Simulation summary

amorphous SiO2 with one OH group to six Si (modelled as Si36O75H6), reaction Si-OH + H2 → Si-H + H2O of one molecule with one Si-OH bond, at one 1.62 Å bond picked as typical, with the attacked Si bonded to 4 O, and the leaving O to 1 H and 1 Si at an angle of 124° to the bond, with the molecule beside it, before it reacts by r2SCAN+rVV10 (remark: the glass is a bond-switching model) -> Bader atomic charge Q of the attacked silicon centre 3.26 e, Bader effective charge of the departing O atom -1.44 e, net Bader charge on the reacting molecule's attacking H 0.00 e, QTAIM charge of the transferred H atom 0.00 e